PBEsol predicts that a thin (11-20)-oriented layer of Mn₃N (thickness ≈ 8 Å) (remark: doubtful) has a N(E) within ~0.2 eV of EF of 0.827 states/eV per atom, a spin polarization near EF of 8.70 % and a largest on-site spin moment of 2.732 Bohr magnetons. r2SCAN gives IrRhCoCu (11-20) (space group P3m1, trigonal) (film 6.6 angstroms in thickness) a N(E) within ~0.2 eV of EF of 0.698 states/eV per atom, a spin polarization near EF of -21.17 % and a largest on-site spin moment of 2.290 Bohr magnetons.